DFT results

Within hybrid DFT (HSE06), Ir_V in zircon LuVO₄ (on 1 of 6 sublattice sites) (remark: doubtful: it includes the strain energy of another functional's geometry) is found to have a substitutional energy of 9.17 eV.

Within hybrid DFT (HSE06), the (110) face of BaCaZn [P4/mmm] (film thickness 5.5 Å) (remark: doubtful) is found to have a mean density of states in a window of roughly ±0.2 eV centred on EF of 0.872 states/eV per atom.

Zr₄S₇Se [P3m1] was studied in vdW-DF-cx, where its theoretical widest gap in the density of states around EF equals 0.495 eV and its theoretical energy gap between occupied and unoccupied states equals 0.495 eV.

The (101) face of Ti₃WCo₂ [P4/mmm] (film thickness 11.5 Å) was studied in EAM (force field), where its γ_surf equals 1.98 J m-2.

Within DFT (r2SCAN), Cd_Mg (site 3 of 3) in Mg₂ZrPt₃ [P3̄m1] (on 1 of 12 sublattice sites) is found to have a mean density of states in a window of roughly ±0.4 eV centred on EF of 0.459 states/eV per atom.

Within hybrid DFT (HSE06), TlF₃ [Pnma] is found to have a theoretical electronic band gap of 3.37 eV.

Zn₅S₄Se [I4̄] was studied in SevenNet-0+D3(BJ) (machine-learned potential), where its cell volume per atom equals 20.1 Å³/atom.

The (100) surface of RuIr3Co [C2/m] (9.7 Å film) was studied in DFT-LDA, where its mean density of states in a window of roughly ±0.2 eV centred on EF equals 1.221 states/eV per atom, its spin polarisation in the vicinity of the Fermi level equals -3.47 % and its largest on-site spin moment equals 1.421 Bohr magnetons.

V_Cr (q = 0) in CrIr₅ [Amm2] (calculated in a cell of 36 atoms) was studied in DFT (r2SCAN), where its mean density of states in a window of roughly ±0.4 eV centred on EF equals 0.896 states/eV per atom.

Within DFT (r2SCAN), KMgSbBr₂Cl₄ [C2] is found to have a VRH shear modulus G of 6.14 GPa, a Young's modulus E in the Hill approximation of 16.39 GPa, a mixing energy relative to KMgSbCl₆ and KMgSbBr₆ in the P312 structure of -1.404 meV per atom, a νH of 0.335, a polycrystalline longitudinal sound velocity of 2.934 km/s and a transverse acoustic velocity vT in polycrystalline form of 1.460 km/s.

Rb₃KZn₂Ge₂ [Pm] was studied in DFT (r2SCAN), where its lattice parameter along the a axis equals 6.594 Å, its unit cell dimension b equals 6.307 Å and its lattice parameter c equals 6.823 Å.

Within PBEsol+D3(BJ), Cd_Ga (site 7 of 7) in Ga₇P₂As₃Sb₂ [P1] (on 1 of 14 sublattice sites) (remark: doubtful: it includes the strain energy of another functional's geometry) is found to have a substitutional energy of 0.87 eV.

The (110) face of Ba₂P [Fd3̄m] (film thickness 11.6 Å) was studied in hybrid DFT (HSE06), where its work function φ equals 2.19 eV.

LiBeAs [P6₃mc] was studied in MACE-MPA-0 (machine-learned potential) (remark: without LO-TO splitting), where its highest-frequency Γ mode without LO–TO splitting equals 464 cm⁻¹.

Hg_Zn in SrPtCuZn [R3m] (on 1 of 8 sublattice sites) was studied in hybrid DFT (HSE06) (remark: doubtful), where its mean density of states in a window of roughly ±0.4 eV centred on EF equals 0.317 states/eV per atom.

V_Ge (q = 0) (site 3 of 6) in SnGe₃ [R3m] (Ge-rich limit, 32-atom supercell) was studied in PET-OMat-S (machine-learned potential), where its E_form equals 2.23 eV.

A 2D form of CdCl2-type NiO₂ (1 monolayer) was studied in HSE06+D3, where its ionization energy equals 9.87 eV.

Within TM, V_Ga (q = 0) (site 6 of 8) in a sheet of Ga₄Te₂SeS (32-atom simulation cell, with respect to the elemental phases) (remark: doubtful: it includes the strain energy of another functional's geometry) is found to have an E_form of 1.96 eV.

Measurements on CuGaSe2 (I-42d) find an electron affinity of 4 eV. The (110) face of chalcopyrite CuGaSe₂ (film thickness 4.0 Å) was studied in rSCAN, where its electron affinity equals 3.68 eV.

Be₆NiO₈ [Fm3̄m] was studied in hybrid DFT (HSE06), where its cell volume per atom equals 6.6 Å³/atom.

Within DFT-LDA, a film, in (001) orientation, of VCuAl (roughly 8 angstroms thick) is found to have a mean density of states in a window of roughly ±0.2 eV centred on EF of 0.599 states/eV per atom.

Cl substituting for Se in Ba2TiS3Se [Immm] (1 in 5) was studied in DFT (r2SCAN), where its theoretical widest gap in the density of states around EF equals 0.351 eV and its theoretical energy gap between occupied and unoccupied states equals 0.000 eV.

Within DFT (PBEsol), TiNi₅ [Cmmm] is found to have a lowest optical-branch frequency at the BZ center (negative for an imaginary mode) of 185.8 cm⁻¹.

Within DFT (r2SCAN), La₉Ga₄ [I4/m] is found to have a lattice parameter along the a axis of 12.42 Å, a lattice parameter c of 5.199 Å, a density ρ of 6.336 g/cc, a mean nearest-neighbor separation of 3.111 Å and a shortest interatomic contact of 3.089 Å.

The (100) surface of YGe [Pnma] (3.9 Å film) was studied in r2SCAN+rVV10, where its work function φ equals 2.73 eV.

Ba2Sn3PbTe6 [Cm] was studied in PET-MAD-S 1.6 (machine-learned potential), where its formation energy equals -0.90 eV/atom.

Teᵢ (q = 0) in Zr₃TaSe₇Te [Cm] (calculated in a cell of 36 atoms) was studied in r2SCAN+D3(BJ), where its maximum change in position of a host atom equals 2.498 Å.

Within DFT (PBEsol), Cs₂CdTiO₄ [I4̄] is found to have a median energy of optical excitations of 7.680 eV.

Within SCAN+rVV10, the (110) surface of La2Ni3Si2 [C2/m] (10.4 Å film) is found to have a theoretical electronic band gap of 0.00 eV.

Ni substituting for Sn in IrSn [P-3m1] (1 in 18) was studied in hybrid DFT (HSE06), where its mean density of states in a window of roughly ±0.4 eV centred on EF equals 0.337 states/eV per atom.

The (100) face of BaAu [Pnma] (film thickness 12.4 Å) was studied in DFT (PBEsol), where its mean nearest-neighbor separation equals 3.134 Å, its distance between the top and bottom atomic planes of the slab equals 11.08 Å and its shortest interatomic contact equals 2.997 Å.

Within r2SCAN0, Pb3SnSSe3 [Pmm2] is found to have a theoretical widest gap in the density of states around EF of 1.129 eV and a theoretical energy gap between occupied and unoccupied states of 1.129 eV.